W2Ga (I4/mcm) was studied in GGA-PBEsol, where its min. optical phonon freq. at Γ (imag. as negative) equals 89.44 cm-1.
OSr₃Zn (Pm-3m, No. 221) was studied in GGA-PBEsol, where its min. optical phonon freq. at Γ (imag. as negative) equals 70.51 cm-1.
Al₃BaPt (I4mm, No. 107) (using the BaPtSi₃ cell parameters) was studied in HSE, where its min. optical phonon freq. at Γ (imag. as negative) equals 84.58 cm-1.
V2PtC (R3m) was studied in PET-OMat-S (machine-learned potential), where its min. optical phonon freq. at Γ (imag. as negative) equals 105.5 cm-1.